Calculated properties

- rhombohedral Cs3La3PuTe8 [R-3m]: r2SCAN+rVV10 nearest neighbours (Pu–Te) 3.09 Å, nearest neighbours (La–Te) 3.22 Å, nearest neighbours (Cs–Te) 3.81 Å
- perovskite sodium antimonate: DFT-r2SCAN nearest neighbours (Sb–O) 1.98 Å, nearest neighbours (Na–O) 2.29 Å